First-principles data

Q: What does AM05 give for CsBeBr₃ (space group #12) (remark: doubtful: it includes the strain energy of another functional's geometry)?
A: The formation enthalpy is -1.4 eV/atom.

Task: estimate the PET-MAD-S 1.6 (machine-learned potential) result for TaNb₂Al₉ (space group #69).
Answer: formation enthalpy -0.4 eV/atom

Task: estimate the PBEsol result for Sc₂InGa₂N₅ (space group #12).
Answer: elastic-constant Debye temperature T_D 634.9 K

Task: estimate the vdW-DF2 result for HfVCS (space group P-6m2).
Answer: atomic volume 14 Å3/atom

Task: estimate the r²SCAN+D3(BJ) result for AlPSiS (space group #156) (remark: without LO-TO splitting).
Answer: maximum zone-center phonon frequency (no LO-TO splitting) 535 cm-1

Task: estimate the LDA result for AlB₂N₃ (space group #119) (+1% biaxial strain in the (001) plane, other dimensions held).
Answer: elastic strain energy 3.295 meV atom⁻¹ and average of the two in-plane principal stresses (tension taken as positive) 7.215 GPa

Q: What does PBEsol give for Fe₅SiAs (space group #123) (-3% biaxial strain in the (001) plane)?
A: The DOS near E_F (about ±0.2 eV) is 1.055 states/eV per atom, the spin polarization ratio near the Fermi energy is -70.37 %, the largest local magnetic moment (spin contribution) is 2.056 μB, the elastic strain energy is 2.685 meV atom⁻¹ and the average of the two in-plane principal stresses (tension taken as positive) is -0.693 GPa.

Task: estimate the PBEsol+D4 result for BaLaNO (space group #160).
Answer: m_h* (harmonic average over directions) 1.039 m_e, elastic stiffness coefficient c11 143.4 GPa, elastic stiffness coefficient c12 93.37 GPa, elastic stiffness coefficient c13 64.90 GPa, elastic stiffness coefficient c33 160.8 GPa and elastic stiffness coefficient c44 -5.14 GPa

Q: What does r²SCAN+D3(BJ) give for Te₂Se (space group #160) (at 1 GPa)?
A: The relative volume change is -3.318 %.

Q: What does DSH give for In3Al3Sb2As4 (space group P3m1) (-2% biaxial strain in the (11-20) plane)?
A: The theoretical band-gap energy is 1.0 eV.

Q: What does HSE06+D3(BJ) give for ZrTi₂SnS₈ (space group #10) (+1.5% biaxial strain in the (001) plane, other dimensions held)?
A: The theoretical band-gap energy is 0.7 eV.

Q: What does PBEsol give for MgRuGa (space group #47)?
A: The VRH Poisson's ratio is 0.290, the polycrystalline longitudinal sound velocity is 5.445 km s⁻¹, the v_t (polycrystal) is 2.961 km s⁻¹ and the elastic-constant Debye temperature T_D is 375.7 K.

Task: estimate the PBEsol result for ZrAuCuIn (space group #216).
Answer: formation enthalpy -0.4 eV/atom

Q: What does WC give for Cd₂HgZnSe₄ (space group #8) (remark: doubtful: the gap is so narrow that the bands may be inverted)?
A: The m_h* (harmonic average over directions) is 0.075 m_e.

Q: What does PBEsol give for NaBiSeTe (space group R3m)?
A: The shear modulus (VRH average) is 18.88 GPa, the Hill Young's modulus E_H is 47.60 GPa, the elastic stiffness coefficient c11 is 68.14 GPa, the elastic stiffness coefficient c12 is 20.58 GPa and the elastic stiffness coefficient c13 is 20.98 GPa.

Task: estimate the r2SCAN result for In4GaPAs4 (space group Imm2) (-2.4% uniaxial strain along [010]).
Answer: theoretical E_g (direct) 0.254 eV

Task: estimate the PBEsol result for LaHfSbO₆ (space group #149).
Answer: shear modulus (VRH average) 54.72 GPa, Hill Young's modulus E_H 144.7 GPa, elastic stiffness coefficient c11 252.4 GPa, elastic stiffness coefficient c12 127.3 GPa and elastic stiffness coefficient c13 94.25 GPa

Q: What does HSE06 give for RbAgSe (space group #194)?
A: The D_calc is 4.961 g/cm^3, the average nearest-neighbor distance is 2.977 Å, the unit-cell edge length a is 4.576 Å, the c is 10.05 Å and the average distance from the Rb site to its 12 nearest neighbors is 3.646 Å.

Q: What does PBEsol give for K3H3Br2ClI3 (space group P1)?
A: The effective mass of electrons is 0.37 m_e.

Task: estimate the PET-MAD-S 1.6 (machine-learned potential) result for TiAl2 (space group Cmmm) (-1% biaxial strain in the (100) plane) (remark: without LO-TO splitting).
Answer: maximum zone-center phonon frequency (no LO-TO splitting) 362 cm-1

Task: estimate the SCAN result for HfRuNiAl (space group F-43m).
Answer: DOS near E_F (about ±0.2 eV) 0.608 states/eV per atom and mean carrier speed at the Fermi energy 4.305 10⁵ m/s

Task: estimate the GW (G0W0 from PBEsol) result for BaSr2S3 (space group Immm).
Answer: theoretical band-gap energy 3.0 eV

Task: estimate the PBEsol result for TaAlC₂ (space group #123) (on the lattice of HfAlC2).
Answer: lowest optical-branch frequency at the BZ center (negative for an imaginary mode) 106.0 cm-1

Q: What does HISS give for CuRh₃ (space group #139)?
A: The DOS near E_F (about ±0.2 eV) is 0.565 states/eV per atom, the mean carrier speed at the Fermi energy is 5.860 10⁵ m/s, the shear modulus (VRH average) is 118.6 GPa, the Hill Young's modulus E_H is 307.9 GPa, the elastic stiffness coefficient c11 is 362.0 GPa and the elastic stiffness coefficient c12 is 214.1 GPa.

Task: estimate the TM result for B₃As₂Sb (space group #44) (+1.5% uniaxial strain along [010]).
Answer: atomic volume 15 Å3/atom

Task: estimate the PBE0 result for Li4SO3H4 (space group Pm) (remark: doubtful: the cell and its end members may not have kept one structure).
Answer: mixing energy relative to LiOH and LiSH in the Ama2 structure 37.60 meV atom⁻¹

Q: What does r2SCAN give for Cs₃RbLi₂P₂ (space group #6) (+1.5% uniaxial strain along [100])?
A: The low-frequency dielectric constant is 14.

Task: estimate the PET-OMAD-S (machine-learned potential) result for MgB₂C₂ (space group #58).
Answer: formation enthalpy -0.2 eV/atom

Task: estimate the PBEsol result for LuAl₃O₆ (space group #146).
Answer: average ε_∞ 3.724, orientationally averaged refractive index in the long-wavelength limit 1.930 and double refraction (n_e − n_o) -0.036

Q: What does HSE06 give for In₃AlP₂As₂ (space group #156) (-4.5% uniaxial strain along [1-100])?
A: The theoretical E_g (direct) is 0.909 eV, the elastic strain energy is 15.25 meV atom⁻¹ and the applied uniaxial stress (σ > 0 for tension) is -4.136 GPa.

Task: estimate the r²SCAN+SOC result for SrMgGa4 (space group P-6m2).
Answer: atomic volume 21 Å3/atom

Task: estimate the PBEsol result for hexagonal WN (space group #187) (+3.6% shear strain between [1-100] and [11-20]).
Answer: theoretical band-gap energy 0.0 eV